- Sc4Se5S (C2/m), at 300 K: r2SCAN upper cut-off frequency enclosing 50% of the integrated spectral thermal conductivity κ(ω) for 100 nm grains 61 cm-1, upper cut-off frequency enclosing 90% of the integrated spectral thermal conductivity κ(ω) for 100 nm grains 167 cm-1
- Ba12Cl5F19 (P-62m, #189): r2SCAN maximum thickness-shear electromechanical coupling coefficient k² 0.4 %, maximum effective transverse piezoelectric coefficient e31,f 0.12 C m⁻², largest piezoelectric energy harvesting (PEH) figure of merit 0.18 GPa
- AlGa2La3O9 (P-3m1, #164), electrons as charge carriers: HSE06 + SOC thermoelectric power at 600 K and a carrier density of 1e+18 cm⁻³ -549 uV/K, thermoelectric power at 600 K and a carrier density of 1e+19 cm⁻³ -352 uV/K, thermoelectric power at 600 K and a carrier density of 1e+20 cm⁻³ -168 uV/K, thermoelectric power at 600 K and a carrier density of 1e+21 cm⁻³ -46 uV/K
- AlBa2BiO6 (Fm-3m, #225): r²SCAN + SOC (remark: The undoped crystal's own electrons and holes change the coefficient by 10 μV/K or more up to 10¹⁸ per cm³ at 300 K, up to 10²⁰ at 600 K and up to 10²⁰ at 900 K, and the second set's often at heavier doping and lower temperature too. Those values, of which some even have their sign reversed, hang on the gap, and on giving electrons and holes the same relaxation time. r2SCAN usually makes a gap too narrow. HSE06 gives these bands a gap of 1.24 eV) carrier concentration n = p in the undoped material at room temperature 5.5e+16 per cm³, carrier concentration n = p in the undoped material at 600 K 3.1e+18 per cm³, carrier concentration n = p in the undoped material at 900 K 1.4e+19 per cm³
- Cd2GeP4 (Pnma): HSE06 + SOC electrical conductivity per relaxation time σ/τ of the undoped material at 600 K 3.7e-05 ×10¹⁸ per Ω m s, electrical conductivity per relaxation time σ/τ of the undoped material at 900 K 0.0042 ×10¹⁸ per Ω m s
- vysotskite (PdS) (P42/m): r2SCAN dω/dP of the highest-frequency phonon 5.0 cm-1/GPa, Grüneisen parameter of the highest-frequency mode 1.59, lowest mode Grüneisen parameter γi, excluding modes below 50 cm-1 0.2, K0 124 GPa
- Sr2Zn2O2SeS (P3m1), holes: HSE06 + SOC thermoelectric power at room temperature and a carrier density of 1e+18 cm⁻³ 455 uV/K, thermoelectric power at room temperature and a carrier density of 1e+19 cm⁻³ 257 uV/K, thermoelectric power at room temperature and a carrier density of 1e+20 cm⁻³ 78 uV/K, thermoelectric power at room temperature and a carrier density of 1e+21 cm⁻³ 38 uV/K
- AsK4Na2Sb (P-6m2, #187): r²SCAN+rVV10 (remark: without LO-TO splitting) highest Γ-point phonon frequency 176 cm-1